Computed values

Within PBEsol, ordered Zn<sub>2</sub>AsI<sub>0.5</sub>Br<sub>0.5</sub> (I-4) (+1.6% biaxial strain in the (100) plane, other dimensions held) (remark: without LO-TO splitting) is found to have a top optical phonon of 286 cm⁻¹.
ordered Sc<sub>0.5</sub>Ga<sub>0.5</sub>N (Cm) (+2% uniaxial strain along [010], other dimensions held) was studied in HSE06, where its lowest optical phonon at the zone centre (negative if imaginary) equals 135.9 cm⁻¹.
TaWN2 (Pmc21) was studied in PET-OMAD-S (machine-learned potential), where its volume equals 12.1 Å³ per atom.
Cd<sub>2</sub>Zn<sub>5</sub>Te<sub>7</sub> (R3m) was studied in PET-MAD-S 1.6 (machine-learned potential), where its volume equals 30.3 Å³ per atom.
Within r2SCAN, Cd<sub>3</sub>Hg<sub>3</sub>Se<sub>5</sub>Te (P3m1) (-1.5% biaxial strain in the (10-10) plane) is found to have an energy relative to the unstrained cell of 2.521 meV/atom and a mean in-plane stress, positive in tension of -0.928 GPa.
Within PBEsol, Hf<sub>4</sub>LiCu (Cmmm) is found to have an elastic Debye temperature of 270.9 K.
MgTlO<sub>6</sub>Cl (P312) was studied in HSE06, where its bulk modulus equals 139 GPa.
Within HSE06, AuSn<sub>2</sub> (Pnnm) (remark: without LO-TO splitting) is found to have a top optical phonon of 169 cm⁻¹.